Computed values

r²SCAN+rVV10 predicts that a free-standing (011) film of 7 cation layers cut from antipolar orthorhombic (Pbca) Hf0.5Zr0.5O2 (indexed on a 10.0 × 5.2 × 5.1 Å cell, Hf and Zr in alternate planes, bare) (remark: not checked against measurements) has a surface energy (mean of both faces) of 2.06 J m⁻², an energy above the bulk monoclinic (P21/c) polymorph of 690.7 meV per cation, a total energy of the corresponding bulk phase relative to the bulk m-phase (P21/c) of 21.6 meV per cation and a magnitude of the vacuum-level step across the film of 0.04 eV.
r2SCAN meta-GGA gives a free-standing 3.91 nm thick (111) film of cubic Al in Fm-3m (17 atomic layers) a DOS at EF of 0.362 states/(eV atom).
r2SCAN meta-GGA predicts that an O atom (bonded to 2 In, 1 Ga and 1 Zn; 3.04 Å from the defect) at interstitial H (charge -1; as H on metal; nearest metals In at 1.8 Å, In at 2.3 Å, Ga at 3.2 Å, Zn at 3.5 Å and Ga at 3.5 Å) in low-density a-InGaZnO4 (ρ = 5.53 g/cm³) (remark: not checked against measurements; a learned potential made the glass; usually not the lowest form at this charge; without the cell's charged background, about 0.2 eV higher per unit of positive charge; with the core hole its sign may differ) has an O 1s BE shift (initial state only) vs. mean O BE of the defect-free film of 0.01 eV and a change in the atom's initial-state O 1s binding energy on introducing the defect of -0.04 eV.
HSE06-D3(BJ)//r²SCAN+rVV10 gives the etch step (*Si)(*SiH)2SiH + HF(g) → (*Si)(*SiH)2SiF + H2(g) (HF replacing H) on Si(110), with one H on each top Si atom (1.25 nm² cell) (remark: its k-points omit Γ, so the gap may be too wide) a calculated thin-slab bandgap (before the etch step, surface states included) of 2.51 eV, a slab HOMO energy vs. vacuum before the reaction step of -5.54 eV, a position of the slab's lowest empty level prior to reaction, with the vacuum level set to zero of -3.03 eV, a calculated electronic gap of the thin slab model at the TS geometry, counting surface states of 2.48 eV, a calculated thin-slab E_gap incl. surface states after reaction and desorption of any volatile product of 2.51 eV and a highest occupied energy level of the slab relative to vacuum after the reaction step and removal of any gaseous product of -5.70 eV.
transition-state theory on r²SCAN+rVV10 predicts that the reaction RuO4 → RuO3* + O* at a full inhibitor layer of trimethoxy(propyl)silane (bound by Si(nPr)(OMe)3 → SiC5H13O2* + CH3O*; 1.7 per nm²), less one molecule per cell, on bare TiN(100) (1.78 nm² cell, gas at 10 Pa) (remark: not checked against measurements; from a constrained structure, not a true saddle; its electronic state is in doubt; other bonds change too; with estimated vibrations) has a log10(r_net / s⁻¹) per site at 150 °C, competing reactions neglected of 4.3, a log10(r_net / s⁻¹) per site at 250 °C, competing reactions neglected of 4.3 and a log10(r_net / s⁻¹) per site at 350 °C, competing reactions neglected of 4.2.
HSE06 on r²SCAN geometries gives an O atom (bonded to 3 In and 1 Ga; 3.45 Å from the defect) at interstitial H (charge -1; as H on metal; nearest metals In at 1.8 Å, Zn at 2.0 Å, In at 2.8 Å, In at 2.9 Å and Ga at 2.9 Å) in a-In–Ga–Zn–O with cation ratio In:Ga:Zn = 2:1:1 (remark: such values missed their lab check; a learned potential made the glass; usually not the lowest form at this charge) a ¹⁷O quadrupolar coupling constant C_Q of 4.23 MHz.
HSE06 on r²SCAN+rVV10 geometries gives a freestanding HfO2 membrane with (011) faces and 8 cation layers, derived from the polar oIII polymorph (Pca2_1) (polar axis c, with 2 × (OH⁻ added on the positive face and H⁺ added on the negative face) per 37 Å² cell) (remark: not checked against measurements; it may have no barrier to the lower form; sensitive to the arrangement of H; only metastable; the k-mesh can miss a band edge) an electron affinity E_vac − EC (bulk EC, surface with positive bound polarization charge) of 0.62 eV and an Eea relative to the bulk conduction-band edge (negatively polarised face) of -0.13 eV.
ωB97M-V/SMD//B3LYP-D4 predicts that the second transition state in the aqueous cleavage of the Si-O bond of Si(OH)3-OAl(OH)3⁻ (a cluster model of a silicate of Al) by HF2⁻ (3 further explicit waters, etchant at 1 mol/L, associative path; at this point: 2 H transfers) (remark: continuum solvation is poor at so high a charge) has a WBI of the Si–O bond to the leaving group of 0.55, a q_IAO(central Si) of 1.90 e and a q_IAO(leaving O) of -1.01 e.
one-shot HSE06 on r²SCAN+rVV10 orbitals and geometries gives a free-standing (10-10) film of 6 cation layers cut from wurtzite (P63mc) GaN (2×1 cell, with 2 H2O taken up on each face per 33 Å² cell) (remark: not checked against measurements; sensitive to the arrangement of H) a shift in bulk-based ionization potential from the bare-slab value (averaged over both surfaces) of 0.38 eV.
transition-state theory with Eckart tunneling on PW6B95-D3(BJ)//ωB97X-D3(BJ) gives the gas-phase ligand exchange SiCl(CH3)3 + Si2H6 → SiHCl(CH3)2 + CH3SiH2SiH3 (remark: not checked against measurements) a log₁₀[k∞(100 °C)/(cm³ molec⁻¹ s⁻¹)] of -52.3, a log₁₀[k∞(200 °C)/(cm³ molec⁻¹ s⁻¹)] of -44.4, a log₁₀[k∞(300 °C)/(cm³ molec⁻¹ s⁻¹)] of -39.2 and a log₁₀[k∞(400 °C)/(cm³ molec⁻¹ s⁻¹)] of -35.6.
ωB97X-D3(BJ) predicts that gaseous SnHI⁻ (doublet, anion of: hydridoiodotin) has a zero-point vibrational energy of 0.143 eV.
transition-state theory on rev-vdW-DF2//r²SCAN+rVV10 gives the reaction Ru(dmbd)(CO)3 → Ru(dmbd)(CO)2* + CO* (Ru(dmbd)(CO)3 = tricarbonyl(2,3-dimethylbutadiene)ruthenium) at a full inhibitor layer of 3-hexyne (bound by hexyne → C6H9* + ½ H2; 3.2 per nm²) on clean Ru(0001) surface (1.57 nm² cell, gas at 10 Pa) (remark: not checked against measurements; with estimated vibrations) an Arrhenius Ea of the reaction from the adsorbed state at 250 °C of 1.93 eV, a log10 of the first-order rate constant for reaction of the adsorbed species, in s⁻¹, at 250 °C of -6.9, a log10(k_rev/s⁻¹) at 250 °C of -6.3 and a base-10 logarithm of the reactive sticking coefficient, 250 °C of -22.9.
DLPNO-CCSD(T)/CBS//B3LYP-D4 plus ωB97M-V/SMD solvation gives Si-Ge bond oxidation in an aqueous medium with H2O2 as the oxidizing agent (SiGe represented by a SiH3-GeH3 cluster) (3 further explicit waters, etchant at 1 mol/L, multistep oxidation) (remark: this method missed its lab check; in ωB97M-V/SMD it lies below a neighboring minimum, so is no barrier from that side) a Gibbs activation energy ΔG‡ of TS1 measured from the separate reactants (2 H transfers with formation of the Si-O bond, 25 °C) of 115.7 kJ mol⁻¹.
r²SCAN+rVV10 gives the reaction Si-O + HF → Si-F + H-O of one molecule with one Si-O bond in amorphous-phase Si2N2O (at one 1.64 Å bond picked as typical, with the attacked Si bonded to 1 O and 3 N, and the leaving O to 2 Si at an angle of 122° to the bond) (remark: this method missed its lab check on reaction energies; a learned potential made the glass; other bonds change too; the attacked bond doesn't fully break) a reaction energy relative to the gas-phase molecule and the pristine glass (negative = exothermic) of 1.11 eV.
transition-state theory on RPBE//r²SCAN+rVV10 predicts that the ligand transfer F* + AlCl(CH3)2 → CH3* + AlFCl(CH3), which hands CH3 to a top Li atom (originally bonded to 5 F) on LiF(100) facet (1.18 nm² cell) (remark: r2SCAN+rVV10 missed its lab check on barriers; a higher saddle may lie on the way; a lower path may exist; the products lie above the transition state) has a log10 of the rate per vacant site in s⁻¹ for barrier crossing from the gas phase, 1 Torr and 250 °C of -19.4, a log10 of the rate per vacant site in s⁻¹ for barrier crossing from the gas phase, 1 Torr and 350 °C of -16.5, a log10 k (k in s⁻¹) at 150 °C, starting from the adsorbed state of -15.7, a log10 k (k in s⁻¹) at 250 °C, starting from the adsorbed state of -10.5 and a log10 k (k in s⁻¹) at 350 °C, starting from the adsorbed state of -7.0.
harmonic transition-state theory on RPBE//rev-vdW-DF2 gives cyclo[CH2CH2CH2CH2CH2]* → cyclo[CH2CH2CH2CH2CH]* + H* on Rh(111) a log10 kb (s⁻¹ per site, unit coverages) at 300 °C of 9.2 and a base-10 logarithm of the reactive sticking coefficient at 300 °C of -12.4.
DFT (PBEsol) predicts that a single Cu adatom at a B-type step on Cu(111) has an adsorption energy difference between the foot of the step and the terrace (step minus terrace, negative if the step is favored) of -0.697 eV.
DD-RSH-CAM gives substitutional O on the P site in cubic AlP (remark: this method missed its lab check) a highest thermodynamically stable charge state of 1 e and a lowest stable defect charge state of -1 e.
r²SCAN+rVV10 gives the etch step (*O)2SiF2 + COF2(g) → (*O)SiF3 + *OCOF (COF2 breaking the Si-O back bond; once the site has reacted with 1 HF) on amorphous SiO2 with a surface OH density of 4.1 nm⁻² (at the Si that starts bonded to F at 1.57, F at 1.58, O at 1.59 and O at 1.61 Å, whose 1.61 Å bond breaks, 1.45 nm² cell) (remark: one patch of a glass that a learned potential made; one site of one small amorphous model; the surface is metastable, as it has a lower form) a zero-point contribution to the activation barrier measured from the adsorbed reactant of -0.02 eV, a zero-point energy correction to the TS energy with respect to the isolated reactants of 0.01 eV, a zero-point contribution to the adsorption energy of the reactant of 0.03 eV and a ZPE correction to the reaction energy (separated reactants → product) of 0.04 eV.
TASK on r²SCAN geometries gives As-doped 4H-SiC (P6₃mc, 3.0×10²¹ cm⁻³, 6.25% of C sites substituted) (periodic array of neutral dopants, site beside 4 Si (hexagonal), at the undoped r2SCAN lattice, site symmetry 3m, no spin-orbit coupling) (remark: not checked against measurements; another form is close in energy, and other methods may prefer it; its carriers are neither clearly free nor bound; the conduction band edge is ill-defined) an energy shift on doping of the lowest component of the split conduction band minimum of -1.768 eV, an unfolding weight of the lowest-energy CBM sublevel of 14 %, a doping-induced energy shift of the second level from the bottom of the split CB edge manifold of -0.200 eV, a Bloch spectral weight of the next-to-lowest level of the split CB edge of 14 %, a dopant-induced energy shift of the third-lowest level arising from conduction-band-edge splitting of 0.058 eV and a spectral weight of the third-lowest level into which the conduction band edge splits of 51 %.
DLPNO-CCSD(T)/CBS//B3LYP-D4 plus ωB97M-V/SMD solvation with no outer waters predicts that the ligand substitution reaction [Ir(NH3)4(H2O)2]³⁺ + NH3 → [Ir(NH3)5(H2O)]³⁺ + H2O in water (remark: the same calculation in ωB97M-V/SMD missed its lab check; the method's mean absolute error on like measurements is 9.5 log units) has a log stability constant (log₁₀ K) at 25 °C of 12.4.
ωB97M(2) with measured sublimation enthalpies and rev-vdW-DF2's formation energy of the solid gives the reaction Ti(CH3)Cl3(g) + 3 Al(CH3)3(g) → Al3Ti(s) + 7/2 C2H6(g) + 3 CH3Cl(g) (remark: the same calculation in ωB97M-V missed its lab check) a ΔrH(298 K) of 0.72 eV.
r²SCAN-D4//rev-vdW-DF2 predicts that gaseous Ta2Br10 in the saturated vapor over solid Ta2Br10 (molecular crystal, space group C2/m, 3 formula units per primitive cell) (remark: the same calculation in rev-vdW-DF2 missed its lab check on differences between like compounds; melting and decomposition are ignored) has a mole fraction in the saturated vapor at a total pressure of 1 Torr of 2.9e-05.
r²SCAN ΔSCF on HSE06 geometries predicts that a Ga atom (bonded to 5 O at 1.89 to 2.03 Å; 2.1 Å from the defect's centre; 2.5 Å into the amorphous InGa3Zn2O8 from the interface) at an O vacancy (charge 0; 2.5 Å into the amorphous InGa3Zn2O8 from the interface) in a stack of amorphous InGa3Zn2O8 with an amorphous HfO2 overlayer (remark: atoms' shifts narrowly missed their lab check; one small model of the interface) has a ΔBE(Ga 2p) vs. the interior mean of defect-free amorphous InGa3Zn2O8 of -0.40 eV.